## Y$_{2}$Mn$_{2}$Te$_{5}$ in Cm
r²SCAN+rVV10 results
theoretical band gap: 0.90 eV

## Cu$_{7}$O$_{3}$ in P2/m
r²SCAN results
theoretical band gap: 0.00 eV